Computed values

Formula  Symmetry  Functional  Result
Ru₂I₅Br  Amm2  r²SCAN+rVV10  heat of formation -0.18 eV atom⁻¹
AuTeBr8  P-1  r²SCAN + SOC  magnitude of the valence-band spin splitting 0.00 meV; valence-band spin-splitting coefficient α 0.00 eV Å; spin splitting of the conduction band 0.00 meV; SOC-induced spin-splitting parameter α (conduction band) 0.00 eV Å
Ni₆LaSi₄  P6̄m2  DFT-r2SCAN  imaginary dielectric function ε_2 (interband only) at 3 eV 13; imaginary dielectric function ε_2 (interband only) at 5 eV 10
GaLuSe₂  R3̄m  r²SCAN+rVV10 shifted to the HSE06 gap  long-wavelength index of refraction 2.96; high-frequency relative permittivity 8.75; refractive index at a wavelength of 589 nm 3.30; static electronic birefringence 0.136; birefringence (λ = 589 nm) 0.189; lowest photon energy with direct absorption coefficient α_dir ≥ 1 μm⁻¹ 2.49 eV
In₄Ni₂Tm₅  Pbam  DFT-r2SCAN  zz component of the Ni electric-field-gradient tensor in its principal axis system 5.00 ×10²¹ V/m²; EFG asymmetry parameter η at the Ni site 0.35; Ni quadrupolar coupling magnitude 19.6 MHz; max. NQR freq. (Ni) 10.0 MHz
LaNa₂AtO₆  R3̄  DFT-r2SCAN  energy separation ΔE to the next valence band 0.01 eV
Y₃O₄Cl  Cmcm  GW (G₀W₀@r²SCAN)  calculated bandgap 6.36 eV
FeGaF5  C2/m  r²SCAN+U  fluorine 2p occupation number per atom 5.6; centre of gravity of the occupied F 2p states with respect to the top of the valence band -4.79 eV